When CaO (phase not stated) is measured, the smallest direct gap is 6.93 eV (85 K, from exciton states). According to CAM-B3LYP, hexagonal quicklime (space group P63mc) has a computed smallest direct gap of 8.303 eV. According to DFT (PBEsol), monoclinic Au2BaAs2 (space group P21/m) (remark: doubtful) has a crystallographic density D_x of 10.10 g/cm³. Measurements on unstrained CdSiP2 (chalcopyrite, I-42d) find a band gap of 2.2 eV (0 K). According to r²SCAN+D4, tetragonal cadmium silicon phosphide (space group I-42d) (+3.6% [110] uniaxial strain) has a computed bandgap energy of 1.35 eV. According to PET-MAD-S 1.6 (machine-learned potential), tetragonal B3N2As (space group I-4m2) (+0.75% [110] uniaxial strain) has an average volume per atom of 8.1 A^3/atom. At the r²SCAN+SOC level, Pt2AuAg3 (space group P4/mmm) (at 3 GPa) shows an average volume per atom of 16.2 A^3/atom. At the DFT (r2SCAN) level, Ca6SnO8 (space group Fm-3m) (at 4.5 GPa) shows an average volume per atom of 14.0 A^3/atom. At the hybrid DFT (HSE06) level, tetragonal Al2AuTi3 (space group P4/mmm) shows a single-crystal elastic constant C33 of 182.6 GPa, a single-crystal elastic constant C44 of 109.1 GPa, a ν (Hill average) of 0.279, an isotropic aggregate V_P of 5.723 km s⁻¹, an isotropic aggregate V_S of 3.167 km s⁻¹ and a Θ_D (elastic) of 415.3 K. As measured, ZrO2 (tetragonal, P42/nmc) has a smallest direct gap of 5.87 eV (film, nanostructure, 5 nm layers in Al2O3 nanolaminate, Al2O3 absorption subtracted, optical transmission and reflection). At the hybrid DFT (HSE06) level, ZrO2 (space group P42/nmc) (+3% uniaxial strain along [100]) shows a computed smallest direct gap of 5.657 eV.